Simulation summary

Si in place of Hf at the (110) twin boundary in m-HfO2, Hf-site substitution at 1.4 Å from the boundary plane, charge 0, 1.15 nm² per solute atom
functional: r²SCAN
remark: not checked against measurements
bulk-to-segregation-site energy difference for the solute, substitutional in bulk HfO2 as reference (negative = exothermic segregation): -0.50 eV